First-principles data

* BaSrCaLaTe4 (space group P2/m): PET-OMAD-S (machine-learned potential) V/N 35.0 Å³ per atom
* Y2HfRh2 (space group P4/mbm): AM05 DOS within ~0.4 eV of E_F 0.792 states/eV per atom
* HfSn4S9Se, neutral missing S atom (site 9 of 9) in a sheet, 30-atom supercell: DFT-HSE06 VBM depth below vacuum 6.00 eV
* Cu2CdSiS2Te2 (space group Fmm2), Sb dopant on a Te site, 1 out of 8: DFT-r2SCAN lattice constant a 8.087 angstrom, unit cell dimension b 8.293 angstrom, length of lattice vector c 11.12 angstrom, average distance from the dopant site to its 4 nearest neighbors 2.573 angstrom, change in cell volume per atom 0.036 %